Computed values

compound & functional & result \\
\hline
the gas-phase reaction Cr(C6H6)2 → Cr(C6H6) + C6H6 & PBE0-D3(BJ) & Cr-C distance to the leaving ligand in the reactant 2.125 Å; total Wiberg-Mayer bond order to the leaving ligand 1.94; Bader charge on the leaving ligand in the reactant -0.49 e; electronic dissociation energy to unrelaxed fragments 342 kJ/mol \\
gas-phase reaction Cr(C6H6)(CO)3 → Cr(C6H6)(CO)2 + CO & PBE0-D3(BJ) & Cr-C distance to the leaving ligand in the reactant 1.833 Å; total Wiberg-Mayer bond order to the leaving ligand 1.02; relaxed force constant of the bond that breaks 296 N/m; Bader charge on the leaving ligand in the reactant -0.31 e; electronic dissociation energy to unrelaxed fragments 267 kJ/mol \\
gas-phase reaction CrO2Me2 → CrO2Me + Me & PBE0-D3(BJ) & Cr-C distance to the leaving ligand in the reactant 1.959 Å; total Wiberg-Mayer bond order to the leaving ligand 0.83; relaxed force constant of the bond that breaks 232 N/m; Bader charge on the leaving ligand in the reactant -0.24 e; electronic dissociation energy to unrelaxed fragments 259 kJ/mol \\